Within PBE, Co4NiSi10 (R-3m, rhombohedral) (-4.5% (10-10) biaxial strain) is found to have an out-of-plane strain ε⊥ for the (10-10) orientation of 4.322 %.
Within PBEsol, B2 YZn (Pm-3m) is found to have a cell parameter a of 3.520 Å, a ρ_calc of 5.874 g/cm3, a mean NN distance of 3.048 Å and a d_min(Zn–any atom) of 3.048 Å. Measurements on it find a = 3.577 Å (CsCl type, 298 K).
Pb4MgS4Se (Cm, monoclinic) was studied in PBEsol, where its average distance from the Mg site to its 6 nearest neighbors equals 2.715 Å.
WMo (P4/mmm) was studied in PBE+rVV10L (remark: doubtful: it includes the strain energy of another functional's geometry), where its formation enthalpy equals 0.00 eV/atom.
Within PBEsol, TaNiSi (F-43m, cubic) is found to have an electronic density of states near the Fermi level (within about 0.2 eV) of 0.702 states/eV per atom and an average vF of 3.946 10⁵ m/s.
Ca2AgInO4 (P4/mmm) was studied in PBE, where its lowest zone-center optical phonon frequency (negative if imaginary) equals -165.8 cm-1, its ε∞ (isotropic average) equals 4.482 and its mean long-wavelength refractive index equals 2.117.
MnFe2Co2 (Fmmm, orthorhombic) (-2% (001) biaxial strain) was studied in MEAM (force field), where its elastic strain energy equals 10.61 meV atom⁻¹ and its average in-plane stress (tensile positive) equals -7.649 GPa.
K5SCl3 (P-62m, hexagonal) was studied in LDA, where its formation enthalpy equals -1.58 eV/atom.